Computed values

Compound, Space group, Theory, Stabilization energy of the lowest collinear or noncollinear state relative to the ferromagnet [meV per magnetic atom]
Co3Fe3O8, "C2/m, monoclinic", r2SCAN, 251
Co3GaSn2, "P6/mmm, hexagonal", r2SCAN, 28
GeMn2, "P63/mmc, hexagonal", LDA, 34
LiMnO2, P1, r2SCAN, 22
allabogdanite (diiron phosphide), -, r2SCAN, 0.0
Fe2Ni3O12Te2, "R3, rhombohedral", r2SCAN, 86
CuCrS2, R3m, r2SCAN+rVV10, 4
Ni4Mn5F18, P321, r2SCAN+U, 29
MgFe2As2, P2/c, r2SCAN, 82
6H-Ba3Fe2O9Te, -, r2SCAN+U, 23
Mn2O8Sr3, "R-3m, rhombohedral", r2SCAN, 6